Calculated properties

monoclinic BaPtAuBiSb (010) (P2<sub>1</sub>/m, monoclinic), thickness t = 9.6 Å / r²SCAN+SOC (remark: doubtful: it includes the strain energy of another functional's geometry) / surface energy per unit area 0.6 J/m2
tetragonal RuPtNi<sub>2</sub>Al<sub>4</sub> (110) (P4mm, tetragonal), thickness t = 10.6 Å / SevenNet-l3i5 (machine-learned potential) / surface energy per unit area 1.6 J/m2
tetragonal MgPt<sub>5</sub>Pd<sub>2</sub> (100) (I4/mmm, tetragonal), thickness t = 9.7 Å / SevenNet-0 (machine-learned potential) / surface energy per unit area 1.6 J/m2
rhombohedral Sc<sub>4</sub>Au<sub>3</sub>In (11-20) (R-3m, rhombohedral), thickness t = 9.6 Å / PBEsol / surface energy per unit area 1.2 J/m2
orthorhombic TiW (110) (Cmme, orthorhombic), thickness t = 6.4 Å / BEEF-vdW (remark: doubtful: it includes the strain energy of another functional's geometry) / surface energy per unit area 2.8 J/m2
cubic ScRhCuAl (110) (F-43m, cubic), thickness t = 8.7 Å / HSE06 (remark: doubtful: it includes the strain energy of another functional's geometry) / surface energy per unit area 1.4 J/m2
Ti2In3 (P4/m), (110) surface, 9.5 Å film / r²SCAN+SOC (remark: doubtful: it includes the strain energy of another functional's geometry) / surface energy per unit area 1.3 J/m2
tetragonal LaVO<sub>4</sub> (100) (P4/nbm, tetragonal), thickness t = 11.5 Å / HISS (remark: doubtful: it includes the strain energy of another functional's geometry) / surface energy per unit area 0.5 J/m2
Au2CuSn3 (C2/m), (100) surface, 19.5 Å film / r2SCAN / surface energy per unit area 0.8 J/m2
trigonal InGaPSb (11-20) (P3m1, trigonal), thickness t = 8.4 Å / PET-OMat-S (machine-learned potential) / surface energy per unit area 0.2 J/m2
tetragonal WIr<sub>2</sub>In (110) (P4/mmm, tetragonal), thickness t = 8.1 Å / LDA (remark: doubtful: it includes the strain energy of another functional's geometry) / surface energy per unit area 2.8 J/m2
tetragonal ScZrTi<sub>2</sub>P<sub>2</sub> (100) (I4mm, tetragonal), thickness t = 5.5 Å / MACE-MPA-0 (machine-learned potential) / surface energy per unit area 1.7 J/m2
hexagonal Pd<sub>6</sub>Sn<sub>2</sub>Si (10-10) (P-62m, hexagonal), thickness t = 12.0 Å / PET-MAD-S 1.6 (machine-learned potential) / surface energy per unit area 1.3 J/m2
tetragonal MgLa<sub>2</sub>Zn (110) (P4/mmm, tetragonal), thickness t = 10.7 Å / MACE-MPA-0 (machine-learned potential) / surface energy per unit area 0.7 J/m2
SnHgTl₂Te₄ (I4̄2m, #121), (100) face, 4.2-Å-thick slab / optB88-vdW (remark: doubtful: it includes the strain energy of another functional's geometry) / surface energy per unit area 0.3 J/m2
orthorhombic Hf<sub>2</sub>Zr<sub>2</sub>CN (100) (Cmmm, orthorhombic), thickness t = 3.8 Å / HSE06 (remark: doubtful: it includes the strain energy of another functional's geometry) / surface energy per unit area 2.3 J/m2
Co2NiB (I-4), (100) surface, 8.4 Å film / PBEsol / surface energy per unit area 3.0 J/m2
orthorhombic Ta<sub>11</sub>Nb (010) (Cmmm, orthorhombic), thickness t = 20.9 Å / optPBE-vdW (remark: doubtful: it includes the strain energy of another functional's geometry) / surface energy per unit area 2.5 J/m2
tetragonal IrO<sub>2</sub> (100) (P4<sub>2</sub>/mnm, tetragonal), thickness t = 11.2 Å / PET-OMat-S (machine-learned potential) / surface energy per unit area 1.8 J/m2
rhombohedral BaPd<sub>2</sub>Ga (11-20) (R-3m, rhombohedral), thickness t = 6.6 Å / optPBE-vdW (remark: doubtful: it includes the strain energy of another functional's geometry) / surface energy per unit area 0.8 J/m2
tetragonal Ca<sub>4</sub>Mg (100) (I4/m, tetragonal), thickness t = 9.6 Å / LDA (remark: doubtful: it includes the strain energy of another functional's geometry) / surface energy per unit area 0.7 J/m2
tetragonal La<sub>5</sub>AgZn<sub>4</sub> (110) (P4/mmm, tetragonal), thickness t = 5.3 Å / HSE06 (remark: doubtful: it includes the strain energy of another functional's geometry) / surface energy per unit area 0.9 J/m2
tetragonal Ag<sub>2</sub>InGaTe<sub>4</sub> (100) (I-42m, tetragonal), thickness t = 12.5 Å / r²SCAN+D3(BJ)-ATM (remark: doubtful: it includes the strain energy of another functional's geometry) / surface energy per unit area 0.6 J/m2
hexagonal Mn<sub>3</sub>Ga (10-10) (P6<sub>3</sub>/mmc, hexagonal), thickness t = 4.4 Å / MACE-MPA-0 (machine-learned potential) (remark: not the ground state) / surface energy per unit area 1.7 J/m2
cubic LaYRuCu (110) (F-43m, cubic), thickness t = 7.3 Å / HSE06 (remark: doubtful: it includes the strain energy of another functional's geometry) / surface energy per unit area 1.1 J/m2
tetragonal Pt<sub>2</sub>Ag<sub>3</sub> (101) (I4/mmm, tetragonal), thickness t = 11.0 Å / PBEsol / surface energy per unit area 1.5 J/m2
monoclinic BaScAuSe<sub>3</sub> (010) (P2<sub>1</sub>/m, monoclinic), thickness t = 6.1 Å / r²SCAN+SOC (remark: doubtful: it includes the strain energy of another functional's geometry) / surface energy per unit area 0.6 J/m2
Ti4NiBi2 (I4/mcm), (100) surface, 10.5 Å film / PET-OMat-S (machine-learned potential) / surface energy per unit area 1.2 J/m2
tetragonal Sc<sub>2</sub>Zr<sub>2</sub>Ag (110) (I4/mmm, tetragonal), thickness t = 6.7 Å / PBEsol / surface energy per unit area 1.4 J/m2
rhombohedral BaHfP<sub>2</sub> (11-20) (R-3m, rhombohedral), thickness t = 5.8 Å / PET-OMat-S (machine-learned potential) / surface energy per unit area 0.9 J/m2
tetragonal AgAlSe<sub>2</sub> (101) (P4<sub>2</sub>/m, tetragonal), thickness t = 17.2 Å / LAK (remark: doubtful: it includes the strain energy of another functional's geometry) / surface energy per unit area 0.4 J/m2
rhombohedral BaCuZn<sub>2</sub> (11-20) (R-3m, rhombohedral), thickness t = 4.3 Å / r²SCAN+SOC (remark: doubtful: it includes the strain energy of another functional's geometry) / surface energy per unit area 0.8 J/m2